When monoclinic VClF₂ in C2/m (temperature: 300) is calculated with Boltzmann equation in r2SCAN+U+rVV10, the mean width of the phonons, as a share of their frequency, in r2SCAN+U with dispersion forces at 300 K is 3.6 % and the share of the lattice thermal conductivity that is tunnelling between modes at 300 K by the Boltzmann equation in r2SCAN+U is 6.66 %.